DFT results

formula & space group & functional & volume [Å³ per atom] \\
\hline
Y$_4$Ru$_3$Rh & Pmmm & DFT (r2SCAN) & 19.6 \\
Hf$_3$Ir$_7$Si$_4$ & C2/m & DFT (r2SCAN) & 15.2 \\
MnPa$_4$O$_{10}$ & I4/m & DFT (r2SCAN) & 13.0 \\
SrPt$_2$SnSb & P2$_1$/m & DFT (r2SCAN) & 23.4 \\
AuAs$_3$Te$_4$ & I4/mmm & r2SCAN+rVV10 & 24.7 \\
Zr$_3$Ir$_2$Zn$_3$ & P-62m & DFT (r2SCAN) & 18.2 \\
Cs$_2$Pb$_2$ICl$_5$ & Amm2 & r2SCAN+rVV10 & 37.3 \\
MgZnIn$_2$ & P4/mmm & DFT (r2SCAN) & 21.2 \\
Nb10Sn7 & P-31m & DFT (r2SCAN) & 19.6 \\
La21Co8Sn7C12 & Fm-3m & DFT (r2SCAN) & 23.2 \\
La2SeSF2 & P4mm & DFT (r2SCAN) & 19.9 \\
Ca$_2$AuZn$_2$ & C2/m & DFT (r2SCAN) & 23.2 \\
Cs$_2$AgHgCl$_5$ & Cmc2$_1$ & r2SCAN+rVV10 & 31.5 \\
Li$_3$AmBr$_6$ & C2 & r2SCAN+rVV10 & 26.2 \\
C$_{34}$H$_{24}$Cl$_2$O$_6$ & P-1 & r2SCAN+rVV10 & 9.7 \\
K$_3$PuSi$_2$O$_7$ & Cmcm & DFT (r2SCAN) & 16.2 \\
FrCmS$_2$ & R-3m & r2SCAN+rVV10 & 30.7 \\
LaPt$_2$GaSi & P4/nmm & DFT (r2SCAN) & 18.9 \\
Pt2Cu3Zn8 & C2/m & DFT (r2SCAN) & 14.8 \\
CsCu$_2$TcBr$_8$ & C2/m & r2SCAN+U+rVV10 & 29.4 \\
BaAg$_2$NpBr$_8$ & P-1 & r2SCAN+U & 35.2 \\
Fe$_5$Sn & Cmmm & DFT (r2SCAN) & 13.2 \\
CaAu3Zn2 & Cmcm & DFT (r2SCAN) & 20.1 \\
Mg$_2$MnPt$_9$ & P4/mmm & DFT (r2SCAN) & 15.1 \\
Cs$_3$GaPu$_2$Br$_9$ & P-3m1 & r2SCAN+rVV10 & 39.5 \\
La$_2$YSn & P4/mmm & DFT (r2SCAN) & 30.7 \\
CsIn(HPO4)2 & P21/c & DFT (r2SCAN) & 13.0 \\
Mg$_9$Si$_5$ & R-3c & DFT (r2SCAN) & 19.3 \\
Sr$_3$Ag & Cmcm & DFT (r2SCAN) & 43.2 \\
Co$_2$NiGa$_3$ & P4/mmm & DFT (r2SCAN) & 11.8 \\
Y$_3$Au$_2$Ga$_9$ & Immm & DFT (r2SCAN) & 18.8 \\
La$_3$FeSb & Pm-3m & r2SCAN+rVV10 & 28.0 \\